First-principles data

We ran r2SCAN ΔSCF on r2SCAN+rVV10 geometries on a C atom (in C4H12NSi; bonded to N and 3 C) of the adsorbed product of the step SiH2(NHtBu)2 → SiH2(NHtBu)* + NHtBu* on bare TiN(100) (coverage 0.86 per nm²) (remark: not checked against measurements; the program warned about the relaxation's electronic state; the product may have lower forms) and found that its initial-state part of the C 1s shift (relative to C bonded to N and 3 C in gaseous SiH2(NHtBu)2, after adding the adsorbate-free surface's work function) is 0.63 eV.
We ran PBEsol ΔSCF on HSE06 geometries on a C atom (bonded to 3 Si at 1.84 to 1.85 Å; 2.3 Å from the defect's centre; 2.2 Å into the 4H-SiC from the interface) at a Si vacancy with added 2 H (charge -1; spin moment 1 μB; 2.1 Å into the 4H-SiC from the interface) in a stack of 4H-SiC(11-20)/SiO2 interface structure (remark: atoms' shifts narrowly missed their lab check; one small model of the interface) and found that its C 1s initial-state shift with respect to the average binding energy in the interior of the 4H-SiC without the defect is -0.56 eV.
When a C atom (in CO2; bonded to 2 O, and to N of the surface) of reacted CO2 (turned into CH2NO2 (with NH2 from the slab, on Hf)) on monoclinic HfO2(001) after amination, with bridge-bonded NH2 at 3.8 nm⁻² and bridge-bonded OH at 3.8 nm⁻² (adsorbate coverage of 0.95 per nm²) is calculated with r2SCAN ΔSCF on r2SCAN+rVV10 geometries (remark: not checked against measurements; the surface is metastable, as it has a lower form; other products may be lower), the C 1s initial-state shift vs. C bound to 2 O in CO2(g) is -0.63 eV.
We ran r2SCAN ΔSCF on r2SCAN+rVV10 geometries on a C atom (in C13H17HfO; bonded to 3 H and C; 4.8 Å above the adsorbate-free surface's top heavy atom) of reacted Hf(MeCp)2Me(OMe) (split into C13H17HfO (on Mo and O) and CH3 (on Mo)) on Mo(110), with half a layer of O in threefold hollows (2×1) (coverage 0.55 per nm²) (remark: not checked against measurements; other products may be lower) and found that its initial-state part of the C 1s shift (relative to C bonded to 3 H and C in gaseous Hf(MeCp)2Me(OMe), after adding the adsorbate-free surface's work function) is 1.69 eV.
When a C atom (in C2H3O2; bonded to 2 O and C) of the adsorbed product of the step OH* + AcOH → OAc* + H2O on hydroxylated hexagonal La2O3(0001) with a surface OH concentration of 10.0 × 10¹⁴ cm⁻² (adsorbate coverage of 0.83 per nm²) is calculated with r2SCAN ΔSCF on r2SCAN+rVV10 geometries (remark: not checked against measurements; one of several forms of this termination; the surface is metastable, as it has a lower form; the product may have lower forms), the initial-state C 1s CLS vs. C with 2 O and one C as nearest neighbors in AcOH vapor is -0.79 eV.
We ran r2SCAN ΔSCF on r2SCAN+rVV10 geometries on a C atom (in C5H13AlO; bonded to H, O and 2 C) of reacted AlMe2(OiPr) (turned into C5H14AlO2 (with OH from the slab, on Si)) on (100) surface of Si0.5Ge0.5 with each dimer capped by OH at silicon and H at germanium, the groups alternating sides along the row (adsorbate coverage of 0.82 per nm²) (remark: not checked against measurements; one random arrangement of the alloy; other products may be lower) and found that its initial-state part of the C 1s shift (relative to C bonded to H, O and 2 C in gaseous AlMe2(OiPr)) is 0.82 eV.
We ran r2SCAN ΔSCF on r2SCAN+rVV10 geometries on a C atom (in C4F5; bonded to F and 2 C; one of 2 alike) of reacted octafluorocyclobutane (split into C4F5 (on N and Si) and 3 × F (on Si)) on bare β-Si3N4(0001) (coverage 0.67 per nm²) (remark: not checked against measurements; the surface is metastable, as it has a lower form; other products may be lower) and found that its initial-state part of the C 1s shift (relative to C bonded to 2 F and 2 C in gaseous C4F8) is -1.59 eV.
We ran r2SCAN ΔSCF on r2SCAN+rVV10 geometries on a C atom (bonded to 3 C) of intact adsorbed Pt(MeCp)Me3 on p(2×2) asymmetric-dimer reconstruction of clean Si(100) (adsorbate coverage of 0.85 per nm²) (remark: not checked against measurements; partly dissociated, with a bond stretched by over 18%; at best metastable, as a reacted form is lower) and found that its initial-state part of the C 1s shift (relative to C bonded to 3 C and Pt in gaseous Pt(MeCp)Me3) is 0.19 eV.
When a C atom (in C4H10NSi; bonded to 2 H, N and C; one of 2 alike) of reacted SiH3(NEt2) (split into C4H10NSi (on Rh) and 3 × H (on Rh)) on pristine Rh(111) (adsorbate coverage of 1.01 per nm²) is calculated with r2SCAN ΔSCF on r2SCAN+rVV10 geometries (remark: not checked against measurements; other products may be lower), the initial-state part of the C 1s shift (relative to C bonded to 2 H, N and C in gaseous SiH3(NEt2), after adding the adsorbate-free surface's work function) is 1.05 eV.
We ran r2SCAN ΔSCF on r2SCAN+rVV10 geometries on a C atom (in C5H7O2; bonded to O and 2 C; one of 2 alike) of reacted acetylacetone (enol) (split into C5H7O2 (on Si) and H (on O)) on dehydrated a-SiO2 surface carrying free OH groups (1.4 per nm²) alongside strained, exposed Si atoms (adsorbate coverage of 0.69 per nm²) (remark: not checked against measurements; one small patch, and a learned potential made the glass; the surface is metastable, as it has a lower form; other products may be lower) and found that its initial-state part of the C 1s shift (relative to C bonded to O and 2 C in gaseous Hacac, C-O 1.25 Å, C-C 1.43 to 1.50 Å) is 1.70 eV.
We ran r2SCAN ΔSCF on r2SCAN+rVV10 geometries on a C atom (in C5HF6O2; bonded to O and 2 C; one of 2 alike) of reacted hexafluoroacetylacetone (enol) (split into C5HF6O2 (on Mg) and H (on O)) on clean (100) surface of MgO (adsorbate coverage of 0.71 per nm²) (remark: not checked against measurements; other products may be lower) and found that its initial-state part of the C 1s shift (relative to C bonded to O and 2 C in gaseous Hhfac, a mean over 2 such atoms) is -0.86 eV.
When a C atom (in a molecule with no bond to the surface; bonded to 2 O and C) of intact adsorbed EtCOOH on (0001)-oriented α-Al2O3 with its surface hydroxylated to 15.3 bridging OH per nm² (adsorbate coverage of 0.73 per nm²) is calculated with r2SCAN ΔSCF on r2SCAN+rVV10 geometries (remark: not checked against measurements), the initial-state part of the C 1s shift (relative to C bonded to 2 O and C in gaseous EtCOOH) is -0.34 eV.
We ran r2SCAN ΔSCF on r2SCAN+rVV10 geometries on a C atom (in C5HF6O2; bonded to H and 2 C) of reacted hexafluoroacetylacetone (enol) (split into C5HF6O2 (on Y) and H (on O)) on hydroxylated bixbyite Y2O3(111), with 3.1 bridging OH per nm² (coverage 0.52 per nm²) (remark: not checked against measurements; other products may be lower) and found that its initial-state part of the C 1s shift (relative to C bonded to H and 2 C in gaseous Hhfac) is -1.27 eV.